Crystal & Space group & Case & Functional & r$_{min}$(Br–Be), charge state q = +1 [Å] & Displacement of Br from the lattice site in charge state +1 [Å] & r$_{min}$(Br–Be), charge state q = -1 [Å] & Displacement of Br from the lattice site in charge state -1 [Å] \\
\hline
wurtzite BeO & P63mc & Br on O's site & DD-RSH-CAM & 2.05 & 0.05 & 2.04 & 0.06 \\